First-principles data

Ag on Si's site in 4H-SiC (space group P63mc) (on the 2b site with 4 C neighbours at a mean 1.89 Å) was studied in DFT (r2SCAN) (remark: the spin is unsure), where its Ag local moment for q = -1 (PAW sphere) equals 0.34 μB and its Ag local moment for q = -2 (PAW sphere) equals 0.19 μB.